First-principles data

At the r2SCAN level, Hf2TiAlC (P4/mmm) shows a N_5d(E<sub>F</sub>) of Hf in states/(eV·Hf atom) of 0.71, a N_3d(E<sub>F</sub>) of Ti in states/(eV·Ti atom) of 1.04, a N_3p(E<sub>F</sub>) of Al in states/(eV·Al atom) of 0.084 and a N_2p(E<sub>F</sub>) of C in states/(eV·C atom) of 0.088. According to r2SCAN, Al<sub>9</sub>HfSc<sub>2</sub> (P4/mmm) has a N_3d(E<sub>F</sub>) of Sc in states/(eV·Sc atom) of 0.45, a N_5d(E<sub>F</sub>) of Hf in states/(eV·Hf atom) of 0.55 and a N_3p(E<sub>F</sub>) of Al in states/(eV·Al atom) of 0.16. At the r2SCAN level, Li2Mg6Pd (P-3m1) shows a N_4d(E<sub>F</sub>) of Pd in states/(eV·Pd atom) of 0.10. At the r2SCAN level, Ti3SnB (Pm-3m) shows a N_3d(E<sub>F</sub>) of Ti in states/(eV·Ti atom) of 1.00, a N_5s(E<sub>F</sub>) of Sn in states/(eV·Sn atom) of 0.00, a N_5p(E<sub>F</sub>) of Sn in states/(eV·Sn atom) of 0.018 and a N_2p(E<sub>F</sub>) of B in states/(eV·B atom) of 0.032. According to r2SCAN, GaBa<sub>2</sub>F<sub>8</sub> (P-1) has a N_5d(E<sub>F</sub>) of Ba in states/(eV·Ba atom) of 0.025, a N_4s(E<sub>F</sub>) of Ga in states/(eV·Ga atom) of 0.003, a N_4p(E<sub>F</sub>) of Ga in states/(eV·Ga atom) of 0.007 and a N_2p(E<sub>F</sub>) of F in states/(eV·F atom) of 0.81. At the r2SCAN level, Au<sub>3</sub>Cu<sub>2</sub>Ge (P4/mmm) shows a N_3d(E<sub>F</sub>) of Cu in states/(eV·Cu atom) of 0.097, a N_5d(E<sub>F</sub>) of Au in states/(eV·Au atom) of 0.084, a N_4s(E<sub>F</sub>) of Ge in states/(eV·Ge atom) of 0.058 and a N_4p(E<sub>F</sub>) of Ge in states/(eV·Ge atom) of 0.37. At the r2SCAN level, Y<sub>5</sub>GeSi<sub>2</sub> (I4/mcm) shows a N_4d(E<sub>F</sub>) of Y in states/(eV·Y atom) of 1.30, a N_4s(E<sub>F</sub>) of Ge in states/(eV·Ge atom) of 0.017, a N_4p(E<sub>F</sub>) of Ge in states/(eV·Ge atom) of 0.13 and a N_3p(E<sub>F</sub>) of Si in states/(eV·Si atom) of 0.18. At the r2SCAN level, PdFe<sub>3</sub>Sb<sub>8</sub> (P2/m) shows a N_3d(E<sub>F</sub>) of Fe in states/(eV·Fe atom) of 0.33, a N_4d(E<sub>F</sub>) of Pd in states/(eV·Pd atom) of 0.080, a N_5s(E<sub>F</sub>) of Sb in states/(eV·Sb atom) of 0.013 and a N_5p(E<sub>F</sub>) of Sb in states/(eV·Sb atom) of 0.11.